Compound, Space group, Case, Theory, Remark, Result, experiment
ordered Cd0.25Hg0.75O, Pm, "(010) biaxial strain, ε = -2%", rVV10, -, total energy per atom referenced to zero strain 6.015 meV atom⁻¹; mean in-plane stress σ∥ (positive = tensile) -3.169 GPa, -
InSbTe2Se, P21/m, -, PET-OMat-S+D3(BJ) (machine-learned potential), -, ΔEf -0.12 eV per atom, -
AgInSnO4, I-4, -, DFT-PBEsol, -, compression modulus 48 GPa, -
Rb2Li2SiO4, C2/m, -, DFT-r2SCAN, -, hole effective mass (harmonic mean over directions) 2.043 mₑ, -
Ge3Si2C, P3m1, -1% biaxial strain in the (10-10) plane, HISS, -, total energy per atom referenced to zero strain 2.821 meV atom⁻¹; mean in-plane stress σ∥ (positive = tensile) -2.600 GPa, -
Zr2CrN, R-3m, -, SevenNet-0 (machine-learned potential), -, lowest ω_opt(Γ) (< 0 if imaginary) 80.37 cm-1, -
manganese oxide (MnO), R3m, at the lattice parameters of CoO, DFT (LDA), -, theoretical VBM–CBM gap 0.00 eV, unstrained MnO (Fm-3m): band gap = 3.7 eV
rock-salt TiC, Fm-3m, "+1.5% uniaxial strain along [001], other dimensions held", DFT-r2SCAN, without LO-TO splitting, maximum zone-center phonon frequency (no LO-TO splitting) 505 cm-1, -